Simulation summary

- Bi1 Br9 Cs3 Sb1 [P3m1, #156]: DFT-r2SCAN (remark: doubtful: it includes the strain energy of another functional's geometry) ΔEf -1.51 eV atom⁻¹